Computed values

[r2SCAN] Si [Fd-3m], interstitial S at the perfect 60° dislocation, Burgers vector 1/2⟨110⟩, line along ⟨110⟩, glide plane (111), core structure: glide set, with a 5/7 ring and its core atoms paired along the line, one defect per 15.4 Å of line: distance from S to its nearest atom (at the core, charge 0) = 2.16 Å, Löwdin charge of S (at the core, charge 0) = -0.28 e, distance of its best site from the core's centre (charge 0) = 3.1 Å, excess Voronoi volume of its best site in the clean core (charge 0) = -1.1 %
[r2SCAN] cubic AlAs [#216], S substituting for As at the As core of a 30° Shockley partial, Burgers vector 1/6⟨112⟩, line along ⟨110⟩, glide plane (111), core structure: glide set, with its core atoms paired along the line, one defect per 16.1 Å of line: distance from S to its nearest atom (at the core, charge -1) = 2.31 Å, Löwdin charge of S (at the core, charge -1) = -0.35 e, distance of its best site from the core's centre (charge -1) = 0.9 Å, excess Voronoi volume of its best site in the clean core (charge -1) = 5.5 %